Simulation summary

beta-tin Ge [I41/amd]; PET-OMat-S (machine-learned potential); lowest zone-center optical phonon frequency (negative if imaginary) 91.56 cm⁻¹
tetragonal ordered In0.5Ga0.5Te [P4/mmm]; SevenNet-l3i5 (machine-learned potential); lowest zone-center optical phonon frequency (negative if imaginary) 31.14 cm⁻¹
hexagonal Sc5C3N [P63mc]; PET-OMat-S (machine-learned potential); lowest zone-center optical phonon frequency (negative if imaginary) 54.15 cm⁻¹
trigonal ordered Cd0.5Zn0.5Te [P3m1], +1% biaxial strain in the (0001) plane; GGA-PBE; lowest zone-center optical phonon frequency (negative if imaginary) 34.19 cm⁻¹
tetragonal BaSrHf2O6 [I-42m]; MACE-MPA-0 (machine-learned potential); lowest zone-center optical phonon frequency (negative if imaginary) -39.75 cm⁻¹
low cristobalite (SiO2), at 1.5 GPa; Vashishta (force field); lowest zone-center optical phonon frequency (negative if imaginary) 69.72 cm⁻¹
tetragonal ZnCu2P2 [I4/mmm]; GGA-PBEsol; lowest zone-center optical phonon frequency (negative if imaginary) -58.75 cm⁻¹
HfNbO4 [P-4m2]; MACE-MPA-0 (machine-learned potential); lowest zone-center optical phonon frequency (negative if imaginary) 60.44 cm⁻¹